Simulation summary

Within r²SCAN, BaCu2GeS4 [I-42m] is found to have a crystal density of 4.50 g/cm^3 and an E_coh of 4.10 eV per atom. Measurements on BaCu2GeS4 (trigonal) find a density of 4.432 g/cm³ (single crystal, calculated from X-ray cell). Within r²SCAN, LaZrSb [P4/nmm] is found to have a crystal density of 6.85 g/cm^3, an energy relative to competing phases of 54 meV atom⁻¹, an E_coh of 5.02 eV per atom and an electronic density of states at the Fermi level N(EF) of 0.54 per eV per atom. Within GGA-PBEsol, pyrite-type ZnSe2 [Pa-3] is found to have a crystal density of 6.11 g/cm^3 and an energy relative to competing phases of 108 meV atom⁻¹. MgO [F-43m] was studied in r²SCAN, where its crystal density equals 2.83 g/cm^3, its energy relative to competing phases equals 153 meV atom⁻¹ and its E_coh equals 5.11 eV per atom. Experimentally, MgO (Fm-3m) has a cohesive energy of 5.2 eV per atom (from formation heats). Experimentally, MgO (magnesia, Fm-3m) has a density of 3.58 g/cm³. Within r2SCAN+rVV10, TiCu6Zn [Pmm2] is found to have a crystal density of 8.45 g/cm^3, an energy relative to competing phases of 50 meV atom⁻¹, an E_coh of 3.97 eV per atom and an electronic density of states at the Fermi level N(EF) of 0.36 per eV per atom. Mn5Fe5Ga2 [Cm] was studied in r²SCAN, where its crystal density equals 7.44 g/cm^3, its energy relative to competing phases equals 93 meV atom⁻¹, its E_coh equals 3.78 eV per atom and its electronic density of states at the Fermi level N(EF) equals 0.57 per eV per atom. Within r2SCAN+rVV10, Gd3BiO3 [C2/m] is found to have a crystal density of 8.92 g/cm^3, an energy relative to competing phases of 5 meV atom⁻¹ and an E_coh of 6.43 eV per atom. Within r2SCAN+rVV10, Cu2MgSiTe4 [I-42m] is found to have a crystal density of 5.22 g/cm^3, an energy relative to competing phases of 25 meV atom⁻¹ and an E_coh of 3.41 eV per atom. Within r²SCAN, CaZn2F6 [Pbcn] is found to have a crystal density of 4.33 g/cm^3, an energy relative to competing phases of 10 meV atom⁻¹ and an E_coh of 4.25 eV per atom. Zr4Rh2N [Fd-3m] (no spin) was studied in r²SCAN, where its crystal density equals 8.16 g/cm^3, its E_coh equals 6.60 eV per atom and its electronic density of states at the Fermi level N(EF) equals 0.883 per eV per atom. Within r²SCAN, V3Ni12Al [P-6m2] is found to have a crystal density of 8.43 g/cm^3, an energy relative to competing phases of 13 meV atom⁻¹, an E_coh of 4.86 eV per atom and an electronic density of states at the Fermi level N(EF) of 0.52 per eV per atom. Hf2SiAsTe2 [P-4m2] was studied in r2SCAN+D4, where its crystal density equals 8.52 g/cm^3, its energy relative to competing phases equals 42 meV atom⁻¹ and its electronic density of states at the Fermi level N(EF) equals 0.21 per eV per atom. Within r2SCAN+U, Ca2Ni3O8 [C2/m] is found to have a crystal density of 4.44 g/cm^3 and an energy relative to competing phases of 29 meV atom⁻¹. NiRuS4 [P2_1/c] was studied in r²SCAN, where its crystal density equals 5.26 g/cm^3, its energy relative to competing phases equals 14 meV atom⁻¹ and its E_coh equals 4.33 eV per atom. ordered Ga1.5Al0.5O3 [P-1] was studied in r2SCAN+rVV10, where its crystal density equals 5.47 g/cm^3, its energy relative to competing phases equals 4 meV atom⁻¹ and its E_coh equals 5.44 eV per atom. Within r²SCAN, CuScSe2 [P3m1] is found to have a crystal density of 5.29 g/cm^3, an energy relative to competing phases of 12 meV atom⁻¹ and an E_coh of 4.53 eV per atom. Experimentally, CuScSe2 (trigonal, P-3) has a density of 5.39 g/cm³ (X-ray).